Task: estimate the r²SCAN result for Pd5Cu2Si (palladium copper silicide) (space group Pbam).
Answer: compression modulus 180 GPa

Q: What does r²SCAN give for Ag2PbO2 (space group C2/c)?
A: The hydrogenic donor binding energy is 62.2 meV, the hydrogenic donor radius is 10.0 Å and the static permittivity ε_s in the screened Coulomb potential of a point charge is 11.7.

Q: What does r²SCAN+rVV10 give for the (10-15) surface of Cs2Au (space group P63/mmc)?
A: The electron work function is 2.0 eV.

Q: What does r²SCAN give for Ta3SiC2 (space group P6_3/mmc)?
A: The particle elongation (Gibbs–Wulff construction) is 1.39, the degree of flatness of the equilibrium particle shape is 1, the fraction of the Wulff shape covered by the predominant {hkl} family is 48 %, the mean specific surface energy of the Wulff polyhedron is 2.00 J m⁻², the nanoparticle formation energy (size 5 nm) is -0.372 eV/atom and the degree of sphericity of the equilibrium crystal habit is 0.92.

Q: What does r²SCAN give for Rb2BaW2O8 (rubidium barium tungsten oxide) (space group R-3m)?
A: The net spin moment is 0.0 Bohr magnetons per atom.

Q: What does r²SCAN give for intermetallic RbMo26Bi4 (space group P4/mmm)?
A: The net spin moment is 0.0 Bohr magnetons per atom.

Task: estimate the r²SCAN+rVV10 result for Ge2NbF9 (space group P-3c1).
Answer: density 3.72 g/cm3, energy above the lowest-energy combination of other phases 31 meV/atom and crystal binding energy relative to isolated atoms 4.67 eV/atom

Q: What does r²SCAN give for Mn2SnO6 (manganese tin oxide) (space group P-31m)?
A: The cell volume per atom is 10 Å³/atom.

Q: What does r²SCAN give for Ta7IrGa2 (space group P2/m)?
A: The net spin moment is 0.0 Bohr magnetons per atom.

Task: estimate the derived from HSE06, and from the study of self-trapping (r²SCAN, with the carrier's self-interaction removed), with any spin-orbit correction result for Na2Sr3(O2)4 (space group C2/c).
Answer: calculated E_g (incl. any SOC shift) − STH level depth 1.79 eV

Task: estimate the r²SCAN result for NaLa(O2)2 (space group P-1).
Answer: net spin moment 0.0 Bohr magnetons per atom

Q: What does r²SCAN+rVV10 give for Al6TcSi16SeO48 (space group P1)?
A: The cell volume per atom is 12 Å³/atom.

Task: estimate the r²SCAN result for CoRhGe2 (cobalt rhodium germanide) (space group C2/m).
Answer: density 8.92 g/cm3, energy above the lowest-energy combination of other phases 44 meV/atom, crystal binding energy relative to isolated atoms 4.77 eV/atom and total density of states (TDOS) at E_F 0.36 per eV per atom

Task: estimate the HSE result for BeSnO3 (beryllium tin oxide) (space group R-3c).
Answer: calculated E_gap 4.5 eV

Q: What does r²SCAN give for the (0001) surface of BaHf6N8 (barium hafnium nitride) (space group P-31m)?
A: The surface energy γ is 0.6 J m⁻².

Q: What does r²SCAN give for H(i) in Li3AlAs2 (lithium aluminum arsenide) (space group Cmce)?
A: The binding energy E_b of one inserted H atom is -1.69 eV, the relaxation volume Ω_rel of an interstitial hydrogen atom is 4.5 Å^3 and the change in the cell's net magnetic moment due to a single hydrogen interstitial is 0.99 μB.